We ran r2SCAN with HSE06's shift on amorphous 38.3Al2O3–58.2HfO2–3.5Ta2O5 (mol%) (remark: a learned potential made the glass) and found that its calculated Tauc band gap is 5.36 eV and its optical constant n at 633 nm is 1.905.
When a-Ge25Se61S14 is calculated with r2SCAN with HSE06's shift (remark: a learned potential made the glass; this method failed a lab check: Tauc gap, between like materials), the calculated Tauc band gap is 1.93 eV.
We ran r2SCAN with HSE06's shift on amorphous La80Zr20 oxide (remark: a learned potential made the glass) and found that its calculated Tauc band gap is 5.00 eV and its optical constant n at 633 nm is 2.093.
We ran r2SCAN with HSE06's shift on amorphous Sb27Ga17Te50Se6 (remark: a learned potential made the glass; this method failed a lab check: Tauc gap, between like materials) and found that its calculated Tauc band gap is 0.760 eV.
We ran r2SCAN with HSE06's shift on a-Hf0.31Zr0.31Al0.25Si0.13O1.184N0.461 (remark: a learned potential made the glass) and found that its calculated Tauc band gap is 3.71 eV and its optical constant n at 633 nm is 2.166.
We ran r2SCAN with HSE06's shift on amorphous 81.8Ta2O5–18.2PbO (mol%) (remark: a learned potential made the glass) and found that its calculated Tauc band gap is 4.49 eV and its optical constant n at 633 nm is 2.096.
When a-Si0.78Zr0.22O0.706N0.863 is calculated with r2SCAN with HSE06's shift (remark: a learned potential made the glass), the calculated Tauc band gap is 3.80 eV and the optical constant n at 633 nm is 1.958.
When amorphous 51ZrO2–21.4Ta2O5–16.6La2O3–11SiO2 (mol%) is calculated with r2SCAN with HSE06's shift (remark: a learned potential made the glass), the calculated Tauc band gap is 5.07 eV and the optical constant n at 633 nm is 2.063.
When a-As8Se92 is calculated with r2SCAN with HSE06's shift (remark: a learned potential made the glass; this method failed a lab check: Tauc gap, between like materials), the calculated Tauc band gap is 1.48 eV.
We ran r2SCAN with HSE06's shift on a-Si0.5Ca0.26Y0.24O0.695N0.617 (remark: a learned potential made the glass) and found that its calculated Tauc band gap is 4.31 eV and its optical constant n at 633 nm is 1.937.
When a-Sb46S54 is calculated with r2SCAN with HSE06's shift (remark: a learned potential made the glass; this method failed a lab check: Tauc gap, between like materials), the calculated Tauc band gap is 1.41 eV.
When amorphous 51.5Al2O3–28.8GeO2–19.7SiO2 (mol%) is calculated with r2SCAN with HSE06's shift (remark: a learned potential made the glass), the calculated Tauc band gap is 5.11 eV and the optical constant n at 633 nm is 1.679.
When a-Si47Te27Se26 is calculated with r2SCAN with HSE06's shift (remark: a learned potential made the glass; this method failed a lab check: Tauc gap, between like materials), the calculated Tauc band gap is 1.55 eV.
We ran r2SCAN with HSE06's shift on amorphous B53Si47 oxynitride with 45% N (remark: a learned potential made the glass) and found that its calculated Tauc band gap is 5.00 eV and its optical constant n at 633 nm is 1.686.
We ran r2SCAN with HSE06's shift on amorphous 79Al2O3–11.4Lu2O3–9.5SiO2 (mol%) (remark: a learned potential made the glass) and found that its calculated Tauc band gap is 5.68 eV and its optical constant n at 633 nm is 1.697.
When amorphous 65.8Al2O3–14.4La2O3–19.8TiO2 (mol%) is calculated with r2SCAN with HSE06's shift (remark: a learned potential made the glass), the calculated Tauc band gap is 4.31 eV and the optical constant n at 633 nm is 1.827.
We ran r2SCAN with HSE06's shift on a-Al0.37Hf0.36Si0.27O1.105N0.473 (remark: a learned potential made the glass) and found that its calculated Tauc band gap is 4.28 eV and its optical constant n at 633 nm is 1.974.
We ran r2SCAN with HSE06's shift on amorphous 38.7SiO2–26.5SrO–24.3TiO2–10.5Al2O3 (mol%) (remark: a learned potential made the glass) and found that its calculated Tauc band gap is 4.60 eV and its optical constant n at 633 nm is 1.734.
When a-ZrO0.819N0.787 is calculated with r2SCAN with HSE06's shift (remark: a learned potential made the glass), the calculated Tauc band gap is 3.00 eV and the optical constant n at 633 nm is 2.605.
When a-Sb31As12Te57 is calculated with r2SCAN with HSE06's shift (remark: a learned potential made the glass; this method failed a lab check: Tauc gap, between like materials), the calculated Tauc band gap is 0.656 eV.
When amorphous Hf89Ti11 oxide is calculated with r2SCAN with HSE06's shift (remark: a learned potential made the glass), the calculated Tauc band gap is 4.41 eV and the optical constant n at 633 nm is 2.093.
We ran r2SCAN with HSE06's shift on amorphous 60.8ZrO2–28.7SiO2–10.5Nb2O5 (mol%) (remark: a learned potential made the glass) and found that its calculated Tauc band gap is 4.47 eV and its optical constant n at 633 nm is 2.026.
We ran r2SCAN with HSE06's shift on amorphous Ta70Ti19Si11 oxide (remark: a learned potential made the glass) and found that its calculated Tauc band gap is 4.45 eV and its optical constant n at 633 nm is 2.062.
We ran r2SCAN with HSE06's shift on a-As50Sb12Se38 (remark: a learned potential made the glass; this method failed a lab check: Tauc gap, between like materials) and found that its calculated Tauc band gap is 1.08 eV.